DFT results

formula  symmetry  case  method  remark  result
monoclinic Ta2Ti2Se7Te  Pm  under biaxial strain of -2% in the (001) plane  rev-vdW-DF2  -  mean atomic volume 22 Å3/atom
trigonal Bi3CuAuCo  P-3m1  -  PBEsol  -  ΔEf 0.1 eV atom⁻¹
rhombohedral InTi2N  R-3m  -  r2SCAN  -  density of electronic states g(E) within roughly 0.2 eV on either side of the Fermi level 0.586 states/eV per atom; mean Fermi speed 2.644 10⁵ m/s; polycrystalline shear modulus in the Voigt-Reuss-Hill approximation 83.12 GPa; polycrystalline Young's modulus (Hill) 209.4 GPa; elastic stiffness coefficient c11 259.8 GPa; elastic stiffness coefficient c12 53.41 GPa
tetragonal AuIn3Sr4N4  I4mm  -  r2SCAN  -  lattice parameter a 5.374 Å; cell length c 16.73 Å; density 6.514 g/cc; ⟨dNN⟩ 2.248 Å; shortest Au–neighbor distance in the first coordination shell 2.103 Å; maximum first-shell Au–neighbour separation r_max 2.103 Å
tetragonal ordered Zr0.8Ti0.2In  P4/mmm  -  HSE06  doubtful: it includes the strain energy of another functional's geometry  ΔEf -0.4 eV atom⁻¹
trirutile Ta2ZnO6  -  -  r2SCAN  -  strong-absorption onset (α = 10 μm⁻¹) 3.956 eV; spectral reflectance at 589 nm 16.56 %; refractive index at a wavelength of 589 nm 2.372; absorption index k at 589 nm 0.000; refractive index at a wavelength of 193 nm 1.858
orthorhombic AlNi2Pt3  Cmmm  -  vdW-DF-cx  -  net magnetic moment μ 0.2 μB/atom
orthorhombic Ni2MgSi2  Cmcm  -  r²SCAN-L  -  density of electronic states g(E) within roughly 0.4 eV on either side of the Fermi level 0.346 states/eV per atom
cubic WZnPb2O6  Fm-3m  -  PBEsol  -  ν (Hill average) 0.355; polycrystalline longitudinal elastic wave velocity vl 4.735 km/s; S-wave velocity of the polycrystalline material 2.246 km/s; ΘD (elastic) 322.4 K
cubic SnNiRe  P-43m  P = 10 GPa  PBEsol  -  mean atomic volume 16 Å3/atom
cubic Cu7LaO12  Im-3  -  AM05  doubtful: it includes the strain energy of another functional's geometry  ΔEf -0.9 eV atom⁻¹
tetragonal CoV2  I4/mcm  -  r2SCAN  -  compression modulus 222 GPa
rhombohedral CoSr2Ge  R3m  cell parameters taken from Sr2IrGe  MACE-MPA-0 (machine-learned potential)  -  elastic stiffness coefficient c44 6.21 GPa; ν (Hill average) 0.238
orthorhombic Ni7PtMnFe3  Pmmm  -  r2SCAN  -  density of electronic states g(E) within roughly 0.4 eV on either side of the Fermi level 0.622 states/eV per atom; near-EF spin polarization -51.59 %; polycrystalline shear modulus in the Voigt-Reuss-Hill approximation 91.25 GPa; polycrystalline Young's modulus (Hill) 237.0 GPa; maximum spin magnetic moment on a single atom 3.801 Bohr magnetons; ν (Hill average) 0.299
hexagonal HfBe2  P6/mmm  +0.75% uniaxial strain parallel to [11-20]  PET-MAD-S 1.6 (machine-learned potential)  without LO-TO splitting  ω_max(Γ) 584 cm⁻¹
tetragonal Al7Ir2Ca  I4/mmm  -  rev-vdW-DF2  -  density of electronic states g(E) within roughly 0.2 eV on either side of the Fermi level 0.496 states/eV per atom